Calculated properties

Within HSE06 hybrid DFT, Sc3S2 [R-3m, rhombohedral] (+4.5% shear strain between [11-20] and [0001]) is found to have a density of electronic states g(E) within roughly 0.2 eV on either side of the Fermi level of 0.585 states/eV per atom, a strain energy E_s of 7.402 meV/atom and a shear stress of 2.687 GPa.
Within r2SCAN meta-GGA, InAl3P2As2 [Amm2] is found to have a longest P–X distance (X = first-shell neighbor) of 2.537 Å.
Within HLE17, ZrNbSn [I4/mmm, tetragonal] is found to have a density of electronic states g(E) within roughly 0.4 eV on either side of the Fermi level of 0.687 states/eV per atom.
Within GGA-PBEsol, calcium nitride bromide [R-3m, rhombohedral] is found to have an average volume per atom of 19.9 Å^3/atom.
LaAu2Sn2 [P2_1/m, monoclinic] was studied in BEEF-vdW, where its average volume per atom equals 25.8 Å^3/atom.
Within HSE06 hybrid DFT, B1 barium monotelluride (-0.75% biaxial strain in the (001) plane) is found to have a computed E_g (direct) of 2.719 eV.
Within r2SCAN meta-GGA, VSi [Pnma, orthorhombic] (on the lattice of TiSi) (remark: without LO-TO splitting) is found to have a highest phonon wavenumber at q = 0 (without LO–TO splitting) of 403 cm^-1.
tungsten dioxydifluoride [Cmcm, orthorhombic] was studied in HSEsol, where its computed E_g (direct) equals 5.461 eV.
Within MACE-MPA-0 (machine-learned potential), Pb2ZnO2Cl2 [C2/m, monoclinic] (remark: doubtful: it includes the strain energy of another functional's geometry) is found to have an enthalpy of formation of -1.37 eV atom⁻¹.
Within optB88-vdW, WGeSi [C2/c] is found to have a density of electronic states g(E) within roughly 0.2 eV on either side of the Fermi level of 0.395 states/eV per atom.
YCu3P [I4mm, tetragonal] (on the lattice of YRh3P) was studied in GGA-PBEsol, where its computed VBM–CBM gap equals 0.00 eV.
Within TM, Ti3Mn3IrRh2Sn3 [Imm2, orthorhombic] (remark: doubtful: the cell isn't fully relaxed) is found to have an enthalpy of formation of -0.55 eV atom⁻¹.